First-principles data

Calculations on the Nb-Mo-Ru compound Nb$_{2}$MoRu in P4/mmm with PBEsol yield a ρ$_{0λ}$ averaged over transport directions of 14.80 10⁻¹⁶ Ω m², a basal-plane resistivity scaling figure of merit (ρ$_{0λ}$) of 14.26 10⁻¹⁶ Ω m², a product of resistivity and electron mean free path along the c direction of 16.01 10⁻¹⁶ Ω m², a polycrystalline Poisson's ratio ν (Hill average) of 0.324, a longitudinal wave velocity of the polycrystalline aggregate of 6.126 km s⁻¹ and a polycrystalline transverse sound velocity of 3.126 km s⁻¹. Calculations on AgCu2Al in P-3m1 with r2SCAN yield a ρ$_{0λ}$ averaged over transport directions of 10.16 10⁻¹⁶ Ω m², a basal-plane resistivity scaling figure of merit (ρ$_{0λ}$) of 9.341 10⁻¹⁶ Ω m², a product of resistivity and electron mean free path along the c direction of 12.31 10⁻¹⁶ Ω m², a polycrystalline Poisson's ratio ν (Hill average) of 0.344, a longitudinal wave velocity of the polycrystalline aggregate of 4.846 km s⁻¹ and a polycrystalline transverse sound velocity of 2.363 km s⁻¹. With PBEsol, we obtain for Ti2RuCu in P4/mmm a ρ$_{0λ}$ averaged over transport directions of 8.828 10⁻¹⁶ Ω m², a basal-plane resistivity scaling figure of merit (ρ$_{0λ}$) of 9.394 10⁻¹⁶ Ω m², a product of resistivity and electron mean free path along the c direction of 7.879 10⁻¹⁶ Ω m², a polycrystalline Poisson's ratio ν (Hill average) of 0.337, a longitudinal wave velocity of the polycrystalline aggregate of 5.944 km s⁻¹ and a polycrystalline transverse sound velocity of 2.950 km s⁻¹. Calculations on CMo$_{2}$Si in P$\bar{6}$m2 with r2SCAN yield a ρ$_{0λ}$ averaged over transport directions of 15.20 10⁻¹⁶ Ω m², a basal-plane resistivity scaling figure of merit (ρ$_{0λ}$) of 19.35 10⁻¹⁶ Ω m², a product of resistivity and electron mean free path along the c direction of 10.64 10⁻¹⁶ Ω m², a polycrystalline Poisson's ratio ν (Hill average) of 0.255, a longitudinal wave velocity of the polycrystalline aggregate of 7.883 km s⁻¹ and a polycrystalline transverse sound velocity of 4.524 km s⁻¹. Calculations on CHfMoN in P3m1 with PBEsol yield a ρ$_{0λ}$ averaged over transport directions of 16.13 10⁻¹⁶ Ω m², a basal-plane resistivity scaling figure of merit (ρ$_{0λ}$) of 11.28 10⁻¹⁶ Ω m², a product of resistivity and electron mean free path along the c direction of 113.8 10⁻¹⁶ Ω m², a polycrystalline Poisson's ratio ν (Hill average) of 0.249, a longitudinal wave velocity of the polycrystalline aggregate of 6.859 km s⁻¹ and a polycrystalline transverse sound velocity of 3.964 km s⁻¹. Calculations on the Nb-Mo compound NbMo in P4/nmm (2/2 SL) with PBEsol yield a ρ$_{0λ}$ averaged over transport directions of 6.652 10⁻¹⁶ Ω m², a basal-plane resistivity scaling figure of merit (ρ$_{0λ}$) of 6.425 10⁻¹⁶ Ω m², a product of resistivity and electron mean free path along the c direction of 7.160 10⁻¹⁶ Ω m², a polycrystalline Poisson's ratio ν (Hill average) of 0.322, a longitudinal wave velocity of the polycrystalline aggregate of 6.092 km s⁻¹ and a polycrystalline transverse sound velocity of 3.119 km s⁻¹. Calculations on AlB2-type tantalum diboride with PBEsol yield a ρ$_{0λ}$ averaged over transport directions of 5.703 10⁻¹⁶ Ω m², a basal-plane resistivity scaling figure of merit (ρ$_{0λ}$) of 5.777 10⁻¹⁶ Ω m², a product of resistivity and electron mean free path along the c direction of 5.560 10⁻¹⁶ Ω m², a polycrystalline Poisson's ratio ν (Hill average) of 0.224, a longitudinal wave velocity of the polycrystalline aggregate of 6.989 km s⁻¹ and a polycrystalline transverse sound velocity of 4.168 km s⁻¹. With PBEsol, we obtain for the Ir-Cu compound IrCu$_{2}$ in I4/mmm a ρ$_{0λ}$ averaged over transport directions of 6.940 10⁻¹⁶ Ω m², a basal-plane resistivity scaling figure of merit (ρ$_{0λ}$) of 5.319 10⁻¹⁶ Ω m², a product of resistivity and electron mean free path along the c direction of 17.77 10⁻¹⁶ Ω m², a polycrystalline Poisson's ratio ν (Hill average) of 0.342, a longitudinal wave velocity of the polycrystalline aggregate of 4.810 km s⁻¹ and a polycrystalline transverse sound velocity of 2.357 km s⁻¹. With PBEsol, we obtain for C$_{2}$GeTa in R3m a ρ$_{0λ}$ averaged over transport directions of 15.81 10⁻¹⁶ Ω m², a basal-plane resistivity scaling figure of merit (ρ$_{0λ}$) of 18.77 10⁻¹⁶ Ω m², a product of resistivity and electron mean free path along the c direction of 12.02 10⁻¹⁶ Ω m², a polycrystalline Poisson's ratio ν (Hill average) of 0.297, a longitudinal wave velocity of the polycrystalline aggregate of 5.781 km s⁻¹ and a polycrystalline transverse sound velocity of 3.104 km s⁻¹.